First-principles data

the reaction RhCl(PF3)2* → RhCl(PF3)* + PF3* on Rh(111) precovered with 2.5 Cl per nm², 1.57 nm² cell by r²SCAN+rVV10//rev-vdW-DF2 (remark: the same calculation in rev-vdW-DF2 missed its lab check on clean surfaces' barriers; it may split as it lands; no saddle, as the path falls straight to the products; the slab's lower magnetic state isn't used; the top lies below the separated reactants or products) → proposed-path barrier height above the adsorbed initial state -0.10 eV
the reaction W(CH3)2* → W(CH3)* + CH3* on Si-terminated tetragonal WSi2(112) by r²SCAN+rVV10//rev-vdW-DF2 (remark: the same calculation in rev-vdW-DF2 missed its lab check; no saddle, as the path falls straight to the products) → proposed-path barrier height above the adsorbed initial state 0.00 eV